{"formula": "O vacancy near the interface of amorphous Al2O3 on bixbyite In2O3(001)", "case": "a-Al2O3 side, 0.1 Å from interface 1, local coordination 2 Al + 2 In", "xc": "TASK", "remark": "one site in one model; a nearby site is lower; a lower state of another sort isn't counted; includes a wider rearrangement of the stack; not converged with the cell's size; a lower structure may be missing; the same calculation in HSE06 missed its lab check", "transition level above valence band of bixbyite In2O3 (+2/0) [eV]": 2.28}